Calculated properties

r2SCAN gives HfCu₃Se₄ in P-43m, cubic an EFG asymmetry (Se) of 0.00. r2SCAN gives Sr4MgRh3O12 in Im-3m an EFG asymmetry (Rh) of 0.00. r2SCAN predicts that Ba4CuNb3O12 in Im-3m has an EFG asymmetry (Nb) of 0.00, a Nb quadrupolar coupling constant CQ (absolute value) of 182 MHz and a Nb NQR frequency ν_NQR (highest line) of 30.3 MHz. r2SCAN+rVV10 predicts that ScHgNaCl₆ in P-31c, trigonal has an EFG asymmetry (Cl) of 0.46, a Cl quadrupolar coupling constant CQ (absolute value) of 15.9 MHz and a Cl NQR frequency ν_NQR (highest line) of 8.24 MHz. r2SCAN gives LiY4ZnAl2 in R-3m an EFG asymmetry (Al) of 0.00, an Al quadrupolar coupling constant CQ (absolute value) of 0.888 MHz and an Al NQR frequency ν_NQR (highest line) of 0.266 MHz. r2SCAN+U gives Mo₃Sr₄LiO₁₂ in Im-3m, cubic an EFG asymmetry (Mo) of 0.00, a Mo quadrupolar coupling constant CQ (absolute value) of 4.87 MHz and a Mo NQR frequency ν_NQR (highest line) of 1.46 MHz. r2SCAN predicts that 3R-TiLiS₂ has an EFG asymmetry (S) of 0.00, a S quadrupolar coupling constant CQ (absolute value) of 0.843 MHz and a S NQR frequency ν_NQR (highest line) of 0.421 MHz. r2SCAN+rVV10 predicts that La₃SiBr₃ in I4₁32, cubic has an EFG asymmetry (Br) of 0.11, a Br quadrupolar coupling constant CQ (absolute value) of 31.4 MHz and a Br NQR frequency ν_NQR (highest line) of 15.8 MHz. r2SCAN gives SnRhV₆ in Pm-3, cubic an EFG asymmetry (Sn) of 0.00. r2SCAN+U predicts that Rb4TlCu3F12 in Im-3m has an EFG asymmetry (Cu) of 0.00, a Cu quadrupolar coupling constant CQ (absolute value) of 154 MHz and a Cu NQR frequency ν_NQR (highest line) of 77.2 MHz. r2SCAN gives alpha-MoNa₂O₄ an EFG asymmetry (O) of 0.00, an O quadrupolar coupling constant CQ (absolute value) of 1.58 MHz and an O NQR frequency ν_NQR (highest line) of 0.473 MHz. r2SCAN gives Rh₄Cu₃CaO₁₂ in Im-3, cubic an EFG asymmetry (Rh) of 0.00, a principal EFG component Vzz at the O site of -13.8 ×10²¹ V/m², an EFG asymmetry (O) of 0.14, an O quadrupolar coupling constant CQ (absolute value) of 8.54 MHz and an O NQR frequency ν_NQR (highest line) of 2.55 MHz.